First-principles data

With rVV10, we obtain for ordered W$_{0.25}$Mo$_{0.75}$O$_{3}$ (space group Pm, monoclinic) a lowest ω$_{opt}$(Γ) (< 0 if imaginary) of 45.80 1/cm.